First-principles data

an O vacancy with added F near the interface of SiO2 on the polar faces of GaN, 1.4 Å into the amorphous SiO2 from interface 2, the N face, (000-1), of GaN against SiO2 | HSE (remark: one site in one model; one charge is only metastable; this method missed its lab check) | ε(+1/0) − E<sub>VBM</sub>, GaN 3.90 eV
•N≡Ga3 dangling bond with an added F, near the interface of Al<sub>2</sub>SiO<sub>5</sub> on GaN(0001), interface 2 (Al<sub>2</sub>SiO<sub>5</sub> on N-polar GaN(000-1)), 1.2 Å into the GaN | HISS (remark: one site in one model; a metastable level in HSE06; a lower structure may be missing; the passivant doesn't stay bonded at the defect; the defect moves or rebonds away from this site; the carrier is trapped on other atoms nearby; its depth differs with its charge; the same calculation in HSE06 missed its lab check) | ε(+1/-1) − E<sub>VBM</sub>, GaN 1.10 eV
interstitial H in the near-interface region of the Si<sub>3</sub>N<sub>4</sub>/GaN(1-100) system, z = 0.8 Å into a-Si<sub>3</sub>N<sub>4</sub> (z = 0 at interface 2), nearest bonded atoms 1 N at q = +1, 1 Ga and 1 Si at q = -1 | r²SCAN (remark: one site in one model; one charge is only metastable; the same calculation in HSE06 missed its lab check) | ε(+1/0) − E<sub>VBM</sub>, GaN 4.33 eV | ε(+1/-1) − E<sub>VBM</sub>, GaN 2.78 eV
O on N's site with added H near the interface of pseudomorphic Al0.25Ga0.75N on GaN(0001), interface 1 (Al<sub>0.25</sub>Ga<sub>0.75</sub>N on Ga-polar GaN(0001)), 4.2 Å into the GaN | HSE (remark: one site in one model; one charge is only metastable; the passivant doesn't stay bonded at the defect; this method missed its lab check) | ε(+2/+1) − E<sub>VBM</sub>, GaN 3.29 eV
carbon on the gallium site near the Al<sub>2</sub>O<sub>3</sub>/GaN(0001) interface, interface 1 (Al<sub>2</sub>O<sub>3</sub> on Ga-polar GaN(0001)), 3.3 Å into the GaN | TASK (remark: one site in one model; one charge is only metastable; includes a wider rearrangement of the stack; involves a charge at which the stack's own anions bond to each other; an unsure charge correction; the same calculation in HSE06 missed its lab check) | ε(+5/+4) − E<sub>VBM</sub>, GaN -0.70 eV
missing O atom near the interface of a HfO<sub>2</sub> film on GaN(0001), 3.3 Å deep in a-HfO<sub>2</sub> on Ga-face GaN (0001), interface 1, 4 Hf neighbours | HISS (remark: one site in one model; a metastable level in HSE06; not converged with the cell's size; the same calculation in HSE06 missed its lab check) | ε(+1/0) − E<sub>VBM</sub>, GaN 3.33 eV
vacant Ga site near the interface of pseudomorphic Al<sub>0.5</sub>Ga<sub>0.5</sub>N on GaN(0001), GaN side of interface 2, the N-face (000-1) of GaN facing Al<sub>0.5</sub>Ga<sub>0.5</sub>N, 4.2 Å in, 4 N neighbours | HSE (remark: one site in one model; this method missed its lab check) | ε(0/-1) − E<sub>VBM</sub>, GaN 1.39 eV | trap depth below the GaN conduction band edge, 0/-1 transition 1.82 eV | ε(0/-1) − E<sub>VBM</sub>, Al<sub>0.5</sub>Ga<sub>0.5</sub>N 1.65 eV | trap depth below the Al<sub>0.5</sub>Ga<sub>0.5</sub>N conduction band edge, 0/-1 transition 2.49 eV | ε(-1/-2) − E<sub>VBM</sub>, GaN 1.82 eV | trap depth below the GaN conduction band edge, -1/-2 transition 1.39 eV